{"formula": "Rh(111) (clean surface)", "case": "C atom (bonded to 3 H and Al, and to Rh of the surface) of intact adsorbed AlMe2(OiPr), coverage 1.01 per nm²", "xc": "PBEsol ΔSCF on r2SCAN+rVV10 geometries", "remark": "not checked against measurements; partly dissociated, with a bond stretched by over 18%; at best metastable, as a reacted form is lower", "core-level C 1s binding-energy shift (relative to C bonded to 3 H and Al in gaseous AlMe2(OiPr), 1.95 Å from its heavy neighbour, after adding the adsorbate-free surface's work function) [eV]": -0.76}
{"formula": "Sb at the coincidence interface between Cu(111) and bcc Ta(110)", "case": "substituting on the most open Cu site, one solute atom per 0.78 nm², matched at 14:10 surface cells, rotated by 10.2°, Ta strained by 3.1% and -2.7%", "xc": "r2SCAN", "remark": "not checked against measurements; an idealized interface, with no sites tried inside the Ta", "segregation energy from substitutional solution in bulk copper (negative when the solute is bound) [eV]": -0.64}
{"formula": "silicon (100) surface in the 2×1 reconstruction with one chlorine atom bonded to each dimer atom", "case": "C atom (in CH3; bonded to 3 H, and to Si of the surface) of reacted AlMeCl2 (split into AlCl3 (with Cl from the slab, with no bond to the surface) and CH3 (on Si)), coverage 0.85 per nm²", "xc": "HSE06 ΔSCF on r2SCAN+rVV10 geometries", "remark": "its lab check passed, but had no case like this; other products may be lower", "C 1s core ionization energy (relative to the vacuum level of the surface with no adsorbate, calibrated using one experimental peak) [eV]": 289.70}
{"formula": "aluminum on the zirconium site near the interface of a-ZrO₂ on a-Al₂O₃", "case": "1.3 Å into the amorphous ZrO2 from interface 1, at a site bonded to 7 O", "xc": "HISS", "remark": "one site in one model; a metastable level in HSE06; involves a charge at which the stack's own anions bond to each other; not converged with the cell's size; the same calculation in HSE06 missed its lab check", "defect level (+1/0) above E_V of a-ZrO₂ [eV]": 3.10}